{"formula": "Al4Te3SSe2", "sg": "Cm", "xc": "PET-MAD-S 1.6 (machine-learned potential)", "bulk modulus B0 [GPa]": 22}
{"formula": "Zn2CdRb2S4", "sg": "C2/m", "xc": "GGA-PBEsol", "bulk modulus B0 [GPa]": 35}
{"formula": "Ti2ZnMgO6", "sg": "R3", "xc": "PET-MAD-S 1.6+D3(BJ) (machine-learned potential)", "bulk modulus B0 [GPa]": 179}
{"formula": "Pd4Pt5", "sg": "Immm", "xc": "MACE-MPA-0 (machine-learned potential)", "bulk modulus B0 [GPa]": 209}
{"formula": "PdNiPt2S8", "sg": "P-1", "xc": "r²SCAN+D3(BJ)", "bulk modulus B0 [GPa]": 47}
{"formula": "Y3PTe2", "sg": "P-3m1", "xc": "GGA-PBEsol", "bulk modulus B0 [GPa]": 74}
{"formula": "Rb3CsF8", "sg": "Immm", "xc": "GGA-PBEsol", "bulk modulus B0 [GPa]": 22}
{"formula": "Mo2Nb", "sg": "P-3m1", "xc": "GGA-PBEsol", "bulk modulus B0 [GPa]": 247}
{"formula": "Ir5Ta4Hf", "sg": "P4/mmm", "xc": "PET-OMat-S (machine-learned potential)", "bulk modulus B0 [GPa]": 249}
{"formula": "InZr4Sc", "sg": "Cmmm", "xc": "GGA-PBEsol", "bulk modulus B0 [GPa]": 88}
{"formula": "Cu5PdY6", "sg": "Cmmm", "xc": "PET-OMAD-S (machine-learned potential)", "bulk modulus B0 [GPa]": 76}
{"formula": "Cr2RhRuP4", "sg": "Pm", "xc": "r²SCAN", "remark": "not the ground state; doubtful: it relaxed to a cell whose proportions differ from the given one's by over 8%", "bulk modulus B0 [GPa]": 146}
{"formula": "Zr2TaS5Te", "sg": "Cm", "xc": "r²SCAN+D3(BJ)", "bulk modulus B0 [GPa]": 34}
{"formula": "In2AuNi2", "sg": "P4/mbm", "xc": "GGA-PBEsol", "bulk modulus B0 [GPa]": 131}
{"formula": "AuPtZrHf", "sg": "P4mm", "xc": "PET-OMat-S (machine-learned potential)", "bulk modulus B0 [GPa]": 131}
{"formula": "Lu2C3N6", "sg": "R32", "xc": "HSE", "bulk modulus B0 [GPa]": 92}
{"formula": "Sn8NiCoPd2", "sg": "I4/mmm", "xc": "PET-OMat-S (machine-learned potential)", "bulk modulus B0 [GPa]": 74}
{"formula": "Bi2Sb2S3Te3", "sg": "Pm", "xc": "PET-OMat-S+D3(BJ) (machine-learned potential)", "bulk modulus B0 [GPa]": 31}
{"formula": "Ba4Sr3Ca2", "sg": "C2/m", "xc": "PET-MAD-S 1.6 (machine-learned potential)", "bulk modulus B0 [GPa]": 11}
{"formula": "Cu2BaP2", "sg": "P4/nmm", "xc": "MACE-MPA-0 (machine-learned potential)", "bulk modulus B0 [GPa]": 70}
{"formula": "Sn2CdPbTeSe3", "sg": "Pmmm", "xc": "GGA-PBEsol", "bulk modulus B0 [GPa]": 56}
{"formula": "Si5Ge2CSn2", "sg": "Cm", "xc": "GFN1-xTB (tight binding)", "bulk modulus B0 [GPa]": 88}
{"formula": "Sb2STe2", "sg": "P2/m", "xc": "PET-OMat-S+D3(BJ) (machine-learned potential)", "bulk modulus B0 [GPa]": 33}
{"formula": "Ag3Rb2CsAsP", "sg": "R3m", "xc": "r²SCAN", "bulk modulus B0 [GPa]": 24}